Computed values

CaSiGeO5 (C2/c, no. 15) by MACE-MPA-0+D3(BJ) (machine-learned potential) -> atomic volume 11.0 A^3/atom
zinc-blende cadmium telluride (F-43m, no. 216), +3% [110] uniaxial strain by LDA -> strain energy 3.883 meV per atom, uniaxial stress (+ tensile, − compressive) 1.230 GPa